ilmenite lithium niobate by hybrid DFT (HSE06) => computed band gap Eg 5.36 eV [experimental value: LiNbO3 (phase not stated): band gap = 4.19 eV (6 K, indirect, optical absorption)]